DFT results

amorphous InGaZnO4 quenched at 270 K/ps, O atom (bonded to 3 In and 1 Zn; 2.57 Å from the defect) at interstitial H (charge -1; as H on metal; nearest metals Ga at 1.5 Å, Zn at 2.5 Å, In at 2.6 Å, Zn at 2.9 Å and In at 3.3 Å) | r2SCAN meta-GGA (remark: such values missed their lab check; a learned potential made the glass; usually not the lowest form at this charge; the sign means little, as η is near 1) | electric quadrupole coupling constant C_Q of the O-17 nucleus -2.78 MHz | asymmetry parameter of the nuclear quadrupole interaction 0.98
perovskite SrZrO3, (001) film at 0% biaxial strain, space group Pnma, pseudocubic axes a ≤ b | PBEsol on r²SCAN+rVV10 geometries (remark: this method missed its lab check) | electronic dielectric constant along a 4.67 | bb component of the electronic dielectric tensor 4.65 | ε_∞ (E ∥ c) 4.68
AlH2Cl* → AlH2* + Cl* on Al/Ni-terminated NiAl(110) | r²SCAN+rVV10//rev-vdW-DF2 (remark: the same calculation in rev-vdW-DF2 missed its lab check; no saddle was found on the path) | barrier along the proposed path, relative to the adsorbed reactant 0.50 eV | E_a,app along the proposed path (gas-phase reactant as reference) -1.88 eV
free pair of neutral argon and lutetium atoms, in the lowest electronic state located | scalar-relativistic r²SCAN | ΔE from the lowest to the next-lowest electronic configuration found at R = 2.2 Å 0.06 eV | ΔE from the lowest to the next-lowest electronic configuration found at R = 2.6 Å 0.04 eV | ΔE from the lowest to the next-lowest electronic configuration found at R = 2.8 Å 0.06 eV | ΔE from the lowest to the next-lowest electronic configuration found at R = 3 Å 0.07 eV | ΔE from the lowest to the next-lowest electronic configuration found at R = 3.25 Å 0.06 eV | ΔE from the lowest to the next-lowest electronic configuration found at R = 3.5 Å 0.05 eV
amorphous InGaO_x (In/Ga = 1/1), Ga atom (bonded to 4 O at 1.80 to 1.88 Å), quenched structure 4, no defects | r²SCAN with semicore states (remark: such values missed their lab check; a learned potential made the glass) | C_Q(⁷¹Ga) 8.7 MHz
bilayer of MoSSe (Se-Mo-S from the bottom) on WSe2 in AbA AbA stacking, site order bottom to top, uppercase = anion, coherently strained layers | HSE06-D3(BJ) on r²SCAN+rVV10 geometries (remark: not checked against measurements; sensitive to the layer spacing, which this method didn't relax) | stacking energy relative to AbA BcB 130.88 meV per unit cell
the reaction Al(CH3CH(CH3)O)Cl2* → Al(CH3CH(CH3)O)Cl* + Cl* on Al-terminated γ-TiAl(110) | harmonic transition-state theory on r²SCAN+rVV10//rev-vdW-DF2 (remark: the same calculation in rev-vdW-DF2 missed its lab check on barriers; the slab's lower magnetic state isn't used) | log10 of the forward rate constant in s⁻¹ at 200 °C 9.2 | log10 of the forward rate constant in s⁻¹ at 300 °C 9.9 | log10 of the forward rate constant in s⁻¹ at 400 °C 10.3 | log10 of the reverse reaction rate per site in s⁻¹ at unit coverages and 300 °C 12.3 | log10 of the reactive uptake coefficient per gas-surface collision at T = 300 °C 0.0
LaAuBi2 [P4/nmm], r2SCAN structure | r2SCAN meta-GGA (remark: without dispersion, so weakly bound layers or chains may lie too far apart) | ρλ along the a axis at constant λ 18.0 ×10⁻¹⁶ Ω m² | product of bulk resistivity and electron mean free path for current along c, with constant mean free path 38.8 ×10⁻¹⁶ Ω m² | constant-mean-free-path ρλ (harmonic mean over the three principal axes) 21.9 ×10⁻¹⁶ Ω m²
•N≡Si2Ga center near the Si3N4 interface with polar Al0.25Ga0.75N surfaces, 1.5 Å into the amorphous Si3N4 from interface 1, the metal face, (0001), of Al0.25Ga0.75N against Si3N4, total charge 0, reaction: N• + H2 → N-H + H | LC-ωPBE (remark: one path at one site in one model; the bonds that change differ from those named; the released atom ends up bonded, not free; more than one step, with one saddle converged; not checked against measurements) | transition-state energy relative to the isolated neutral dangling bond and gas-phase H2 1.27 eV
CH3C(CH)C(CH2)CH3* → CH3C(CH)C(CH)CH3* + H* on Ru(10-11) | harmonic transition-state theory on r²SCAN+rVV10//rev-vdW-DF2 (remark: the same calculation in rev-vdW-DF2 missed its lab check on barriers) | log10 of the forward rate constant in s⁻¹ at 200 °C 10.4 | log10 of the forward rate constant in s⁻¹ at 300 °C 10.9 | log10 of the forward rate constant in s⁻¹ at 400 °C 11.2 | log10 of the reverse reaction rate per site in s⁻¹ at unit coverages and 300 °C 4.2
monoclinic hafnium(IV) oxide [No. 14], at 300 K within the relaxation time approximation | HSE06 (partly with r²SCAN force constants) + Boltzmann transport (3- and 4-phonon and isotope scattering) (remark: the host's anharmonic force constants fit less well than usual) | phonon frequency at 10% thermal conductivity accumulation 0.72 THz | phonon frequency at 50% thermal conductivity accumulation 2.3 THz | phonon frequency at 90% thermal conductivity accumulation 7.1 THz
β-Ga2O3 [C2/m], F on O's site next to a vacancy of Ga, charge -1, spin 1/2, on the Ga site with 4 O at a mean 1.84 Å and the O site with 3 Ga at a mean 1.91 Å, about Cs symmetry, nucleus: Ga with 6 O at 1.91 to 2.09 Å, 1.97 Å from the atom with the most spin, mean of 2 alike | HSE06 hybrid DFT | nuclear quadrupole coupling constant (NQCC) of gallium-69 11.7 MHz | nuclear quadrupole coupling asymmetry η 0.13 | Voronoi spin population of the atom -0.007 electrons | net s-electron spin within the atom's projector augmented-wave sphere -0.005 electrons | spin-up minus spin-down p occupation in the atom's PAW sphere -0.008 electrons | d-orbital spin population in the atom's PAW sphere 0.001 electrons
p(2×2) asymmetric-dimer structure of clean Si(100), reaction GeCl4 → GeCl3* + Cl*, simulation cell cross-section 1.18 nm² | optB88-vdW//r²SCAN+rVV10 (remark: r2SCAN+rVV10 missed its lab check on barriers; a lower path may exist; a lower, reacted state exists) | reaction barrier from the adsorbed state 0.11 eV
Zr segregated at the Σ9 (221)[1-10] symmetric tilt grain boundary in fcc Cu, site of lowest segregation energy, one solute atom per 0.77 nm² | r2SCAN meta-GGA | shortest Zr-Cu distance from the solute 2.50 Å | Bader partial charge of the Zr impurity atom 1.61 e | Voronoi cell volume of the Zr solute 14.5 Å3
zinc-blende gallium monoarsenide [No. 216], interstitial Mg atom (Mg(i)), 1×10²⁰ cm⁻³ of defects in the +2 charge state, neglecting phonon-carrier scattering | r²SCAN + T-matrix and Boltzmann transport (remark: this method missed its lab check on dopants that give free carriers; the defect's scattering is probably a little low) | lattice thermal conductivity suppression (1 − κ_L/κ_L,0) at 300 K 29 % | thermal resistivity increment ΔW (300 K) 9.7 m K/kW
amorphous WO3 with 4.1 OH per nm² (a model of tungsten's native oxide), bis(ethylcyclopentadienyl)ruthenium adsorbed on a full inhibitor layer of trimethoxy(propyl)silane (bound by Si(nPr)(OMe)3 + H* → SiC5H13O2* + CH4O; 2.0 per nm²), 1.46 nm² cell | transition-state theory on HSE06-D3(BJ)//r²SCAN+rVV10 (remark: not checked against measurements; one patch of a glass that a learned potential made; with estimated vibrations) | k_B T² d ln k_des/dT for molecular desorption at 250 °C 0.76 eV | log10 k_des (k_des in s⁻¹) for desorption of the intact molecule at 150 °C 9.1 | log10 k_des (k_des in s⁻¹) for desorption of the intact molecule at 250 °C 10.9 | log10 k_des (k_des in s⁻¹) for desorption of the intact molecule at 350 °C 12.0
AlCl3/WC(0001) (W-terminated, clean), undissociated, 1.14 molecules/nm² | r²SCAN+rVV10 (remark: at best metastable, as a reacted form is lower in r2SCAN+rVV10) | energy cost of deforming the surface to its adsorbed geometry 0.15 eV | distortion energy of the adsorbate, E_dist,ads 0.72 eV | interaction energy between the deformed adsorbate and the deformed surface -3.50 eV | nonlocal dispersion contribution to the adsorption energy -0.55 eV | zero-point energy change upon adsorption (ΔZPE) 0.02 eV | highest harmonic wavenumber of the adsorbate 488 cm⁻¹
amorphous In-Ga-Zn oxide (In:Ga:Zn = 1:2:1), Ga atom (bonded to 5 O at 1.91 to 2.10 Å), defect-free, quenched sample 1 | LAK on r²SCAN geometries (remark: such values missed their lab check; a learned potential made the glass) | C_Q(⁷¹Ga) 22.7 MHz
O vacancy with added N near the interface of monoclinic HfO2(001) on amorphous SiO2, m-HfO2 side of interface 1, defect-interface separation 0.2 Å | TASK (remark: one site in one model; a metastable level in HSE06; the same calculation in HSE06 missed its lab check) | CTL (0/-1) relative to the m-HfO2 VBM 1.56 eV
gaseous AlMe2Br⁺, doublet, cation of: bromodimethylaluminium | ωB97X-D3(BJ) | maximum Hirshfeld spin population on a single CH3 ligand 0.69 | Hirshfeld spin population ρ_spin(Br) 0.05
reaction of [Ti(OH)4(H2O)2] with C6H9NO6 in water to give [Ti(C6H6NO6)(OH)(H2O)] and 4 H2O, ligand, in any protonation state: nitrilotriacetate | PBE0-D3(BJ)/SMD//B3LYP-D4 with no outer waters (remark: not checked against measurements, and ωB97M-V/SMD's mean absolute error on binding constants is 8.1 log units) | log10(K_eq) at T = 25 °C 21.3
gold on the nitrogen site in freestanding monolayer h-BN | rev-vdW-DF2 (remark: the electrons may not be bound; such values missed their lab check) | acceptor ionization energy (0/−) 4.32 eV | ε(0/-1) vs. vacuum -1.65 eV
reaction Al(CH3CH(CH2)CH3)* → Al* + CH3CH(CH2)CH3* on Al-terminated θ-CuAl2(001) | rev-vdW-DF2 (remark: this method puts whole depositions too far uphill) | reaction energy relative to isolated adsorbed species, without coadsorbate interactions -0.18 eV
SiOCN (amorphous, 11 at% H, model formula Si40O40N18C10H14), one NO molecule, at the limiting aperture of a single model cell, centered 1.88 Å from the closest atom of the undeformed glass, with a nearest contact of 2.02 Å from diffusant N to network H | r²SCAN+rVV10 (remark: the glass is a bond-switching model; the search can miss sites where the gas takes an electron or reacts; the gas only turns or shifts at the saddle) | length of the jump through the saddle point 0.1 Å | largest net atomic displacement in the glass network on barrier crossing 1.2 Å | barrier height of that single hop above the higher of its two minima, at coarser numerical settings 0.02 eV | E_m of that single hop from its lower-energy site (coarser settings) 0.14 eV